At the r²SCAN+U level, SrFe$_2$Sb$_2$O$_8$ (P2$_1$/c) shows a crystallographic density D$_x$ of 4.92 g cm⁻³ and a formation energy ΔE$_{cp}$ relative to the most competing phases of 234 meV per atom.
According to DFT (r2SCAN), InCrO3 (R-3) has a crystallographic density D$_x$ of 6.38 g cm⁻³, a formation energy ΔE$_{cp}$ relative to the most competing phases of 49 meV per atom and an E$_{coh}$ per atom of 4.98 eV per atom.
At the DFT (r2SCAN) level, Ta2ZnB (P63/mmc) shows a crystallographic density D$_x$ of 12.15 g cm⁻³, an E$_{coh}$ per atom of 6.19 eV per atom and an electronic density of states at the Fermi level N(E$_F$) of 0.628 per eV per atom.
According to DFT (r2SCAN), scandium cadmium nitride (Sc$_2$CdN) (P6$_3$/mmc) has a crystallographic density D$_x$ of 5.28 g cm⁻³, a formation energy ΔE$_{cp}$ relative to the most competing phases of 95 meV per atom, an E$_{coh}$ per atom of 4.64 eV per atom and an electronic density of states at the Fermi level N(E$_F$) of 0.86 per eV per atom.
At the r²SCAN+rVV10 level, Ga$_4$GeSb$_2$Te (I$\bar{4}$2m) shows a crystallographic density D$_x$ of 5.49 g cm⁻³, a formation energy ΔE$_{cp}$ relative to the most competing phases of 5 meV per atom and an E$_{coh}$ per atom of 3.25 eV per atom.
At the DFT (r2SCAN) level, lithium cobalt sulfide (LiCo$_2$S$_4$) (Fd$\bar{3}$m) shows a crystallographic density D$_x$ of 3.84 g cm⁻³, a formation energy ΔE$_{cp}$ relative to the most competing phases of 71 meV per atom, an E$_{coh}$ per atom of 3.90 eV per atom and an electronic density of states at the Fermi level N(E$_F$) of 0.79 per eV per atom.
According to DFT (r2SCAN), zirconium iron phosphide (ZrFe$_2$P$_2$) (I4/mmm) has a crystallographic density D$_x$ of 6.98 g cm⁻³, a formation energy ΔE$_{cp}$ relative to the most competing phases of 46 meV per atom, an E$_{coh}$ per atom of 5.15 eV per atom and an electronic density of states at the Fermi level N(E$_F$) of 0.36 per eV per atom.
According to DFT (r2SCAN), nickel platinum silicide (NiPt$_{15}$Si$_{24}$) (P3m1) has a crystallographic density D$_x$ of 9.67 g cm⁻³, a formation energy ΔE$_{cp}$ relative to the most competing phases of 21 meV per atom, an E$_{coh}$ per atom of 5.57 eV per atom and an electronic density of states at the Fermi level N(E$_F$) of 0.24 per eV per atom.
At the DFT (r2SCAN) level, monoclinic CoGe shows a crystallographic density D$_x$ of 8.43 g cm⁻³, a formation energy ΔE$_{cp}$ relative to the most competing phases of 58 meV per atom, an E$_{coh}$ per atom of 4.35 eV per atom and an electronic density of states at the Fermi level N(E$_F$) of 0.48 per eV per atom. Experimentally, it has a density of 8.24 g/cm³ (Ni3Sn4 type, pycnometric).
At the DFT (r2SCAN) level, yttrium titanium nitride (YTi$_4$N$_5$) (I4/m) shows a crystallographic density D$_x$ of 5.55 g cm⁻³, a formation energy ΔE$_{cp}$ relative to the most competing phases of 147 meV per atom, an E$_{coh}$ per atom of 6.48 eV per atom and an electronic density of states at the Fermi level N(E$_F$) of 0.43 per eV per atom.
According to DFT (r2SCAN), Sn2Te3 (R-3m) has a crystallographic density D$_x$ of 6.30 g cm⁻³, a formation energy ΔE$_{cp}$ relative to the most competing phases of 2 meV per atom, an E$_{coh}$ per atom of 2.87 eV per atom and an electronic density of states at the Fermi level N(E$_F$) of 0.51 per eV per atom.
At the r²SCAN+rVV10 level, příbramite (CuSbSe$_2$) shows a crystallographic density D$_x$ of 6.06 g cm⁻³, a formation energy ΔE$_{cp}$ relative to the most competing phases of -8 meV per atom and an E$_{coh}$ per atom of 3.33 eV per atom.
According to r²SCANh, Cu8In7GaSe8S8 (C2) has a crystallographic density D$_x$ of 5.25 g cm⁻³ and a formation energy ΔE$_{cp}$ relative to the most competing phases of 11 meV per atom.
At the optB86b-vdW level, tantalum selenide (Ta$_2$Se) (P4/nmm) shows a crystallographic density D$_x$ of 12.93 g cm⁻³, a formation energy ΔE$_{cp}$ relative to the most competing phases of -10 meV per atom and an electronic density of states at the Fermi level N(E$_F$) of 0.65 per eV per atom.
At the DFT (r2SCAN) level, titanium carbide (Ti$_3$C$_2$) (P$\bar{3}$m1) shows a crystallographic density D$_x$ of 4.61 g cm⁻³, an E$_{coh}$ per atom of 6.70 eV per atom and an electronic density of states at the Fermi level N(E$_F$) of 0.59 per eV per atom.
According to DFT (r2SCAN), CaHgCd$_2$ intermetallic (Cmcm) has a crystallographic density D$_x$ of 7.91 g cm⁻³, a formation energy ΔE$_{cp}$ relative to the most competing phases of 7 meV per atom, an E$_{coh}$ per atom of 1.54 eV per atom and an electronic density of states at the Fermi level N(E$_F$) of 0.42 per eV per atom.
At the DFT (r2SCAN) level, gadolinium telluride (GdTe$_2$) (P4/nmm) shows a crystallographic density D$_x$ of 7.66 g cm⁻³, a formation energy ΔE$_{cp}$ relative to the most competing phases of 29 meV per atom, an E$_{coh}$ per atom of 4.22 eV per atom and an electronic density of states at the Fermi level N(E$_F$) of 0.15 per eV per atom.
At the r²SCAN+rVV10 level, PbTiO4 (I41/a) shows a crystallographic density D$_x$ of 7.73 g cm⁻³, a formation energy ΔE$_{cp}$ relative to the most competing phases of 80 meV per atom and an E$_{coh}$ per atom of 5.36 eV per atom.
At the HSEsol level, K7TlCa8Bi8Cl48 (P-3) shows a crystallographic density D$_x$ of 3.00 g cm⁻³ and a formation energy ΔE$_{cp}$ relative to the most competing phases of 0 meV per atom.
At the DFT (PBEsol) level, gadolinium dysprosium carbide (GdDyC$_4$) (Cmmm) shows a crystallographic density D$_x$ of 7.45 g cm⁻³, a formation energy ΔE$_{cp}$ relative to the most competing phases of 69 meV per atom and an electronic density of states at the Fermi level N(E$_F$) of 0.28 per eV per atom.
At the r²SCAN+rVV10 level, Ac$_5$SiSe$_4$ (I4/m) shows a crystallographic density D$_x$ of 7.69 g cm⁻³, a formation energy ΔE$_{cp}$ relative to the most competing phases of 0 meV per atom, an E$_{coh}$ per atom of 5.43 eV per atom and an electronic density of states at the Fermi level N(E$_F$) of 0.42 per eV per atom.
According to r²SCAN+rVV10, niobium molybdenum oxide (Nb$_2$MoO$_6$) (P4$_2$/mnm) has a crystallographic density D$_x$ of 6.00 g cm⁻³, a formation energy ΔE$_{cp}$ relative to the most competing phases of 44 meV per atom and an E$_{coh}$ per atom of 6.67 eV per atom.
At the DFT (r2SCAN) level, matlockite-type BaIF shows a crystallographic density D$_x$ of 5.34 g cm⁻³, a formation energy ΔE$_{cp}$ relative to the most competing phases of -65 meV per atom and an E$_{coh}$ per atom of 4.59 eV per atom. When BaIF (P4/nmm) is measured, the density is 5.45 g/cm³ (Eu-doped).
According to DFT (r2SCAN), NaMgP (P4/nmm) has a crystallographic density D$_x$ of 2.04 g cm⁻³, a formation energy ΔE$_{cp}$ relative to the most competing phases of 5 meV per atom and an E$_{coh}$ per atom of 2.82 eV per atom.